Calculated properties

compound & symmetry & method & result \\
\hline
Rh2AuGa & P4/mmm & r²SCAN & Bader partial charge averaged over Rh sites -0.27 e; Bader partial charge averaged over Au sites -0.18 e; Bader partial charge averaged over Ga sites 0.71 e \\
rhombohedral Zr$_2$CP & R$\bar{3}$m, #166 & r²SCAN & Bader partial charge averaged over Zr sites 1.87 e; Bader partial charge averaged over C sites -2.11 e; Bader partial charge averaged over P sites -1.63 e \\
trigonal Ni$_2$MnF$_6$ & P$\bar{3}$1m, #162 & r2SCAN+U & Bader partial charge averaged over Ni sites 1.49 e; Bader partial charge averaged over Mn sites 1.69 e; Bader partial charge averaged over F sites -0.78 e \\
RbH4Cl & Pmmn & r²SCAN & Bader partial charge averaged over Rb sites 0.87 e; Bader partial charge averaged over H sites -0.01 e; Bader partial charge averaged over Cl sites -0.84 e \\
orthorhombic Sr$_2$As$_2$S$_5$ & Pca2$_1$, #29 & r²SCAN & Bader partial charge averaged over Sr sites 1.59 e; Bader partial charge averaged over As sites 0.82 e; Bader partial charge averaged over S sites -0.96 e \\
orthorhombic SrAg$_{10}$In$_2$ & Fmmm, #69 & r²SCAN & Bader partial charge averaged over Sr sites 1.43 e; Bader partial charge averaged over Ag sites -0.18 e; Bader partial charge averaged over In sites 0.19 e \\
monoclinic PbGaBrCl$_4$ & C2/m, #12 & r2SCAN+rVV10 & Bader partial charge averaged over Pb sites 1.28 e; Bader partial charge averaged over Ga sites 1.66 e; Bader partial charge averaged over Br sites -0.54 e; Bader partial charge averaged over Cl sites -0.60 e \\
tetragonal GdPdSb$_2$ & P4/nmm, #129 & r²SCAN & Bader partial charge averaged over Gd sites 1.58 e; Bader partial charge averaged over Pd sites -0.61 e; Bader partial charge averaged over Sb sites -0.48 e \\
triclinic C$_{18}$H$_{13}$N$_3$ & P$\bar{1}$, #2 & r2SCAN+rVV10 & Bader partial charge averaged over C sites 0.17 e; Bader partial charge averaged over H sites 0.06 e; Bader partial charge averaged over N sites -1.28 e \\
C15 LaMg$_2$ & - & r²SCAN & Bader partial charge averaged over La sites 0.79 e; Bader partial charge averaged over Mg sites -0.39 e \\
orthorhombic TiV$_2$C & Cmcm, #63 & r²SCAN & Bader partial charge averaged over Ti sites 1.15 e; Bader partial charge averaged over V sites 0.36 e; Bader partial charge averaged over C sites -1.88 e \\
tetragonal HfZr$_2$Ga & P4/mmm, #123 & r²SCAN & Bader partial charge averaged over Hf sites 0.35 e; Bader partial charge averaged over Zr sites 0.57 e; Bader partial charge averaged over Ga sites -1.49 e \\
orthorhombic Y$_4$PdSi$_3$ & Pmm2, #25 & r²SCAN & Bader partial charge averaged over Y sites 1.58 e; Bader partial charge averaged over Pd sites -1.82 e; Bader partial charge averaged over Si sites -1.50 e \\
orthorhombic Li$_3$TiF$_8$ & Cmcm, #63 & r²SCAN & Bader partial charge averaged over Li sites 0.92 e; Bader partial charge averaged over Ti sites 2.57 e; Bader partial charge averaged over F sites -0.67 e \\
triclinic C$_{13}$H$_{12}$Br$_2$N$_2$OZn & P$\bar{1}$, #2 & r2SCAN+rVV10 & Bader partial charge averaged over N sites -0.98 e; Bader partial charge averaged over H sites 0.09 e; Bader partial charge averaged over Zn sites 1.13 e; Bader partial charge averaged over C sites 0.13 e; Bader partial charge averaged over O sites -0.65 e; Bader partial charge averaged over Br sites -0.62 e \\
tetragonal BaCuAgSb$_2$ & I$\bar{4}$m2, #119 & r2SCAN+rVV10 & Bader partial charge averaged over Ba sites 1.30 e; Bader partial charge averaged over Cu sites -0.01 e; Bader partial charge averaged over Ag sites -0.21 e; Bader partial charge averaged over Sb sites -0.54 e \\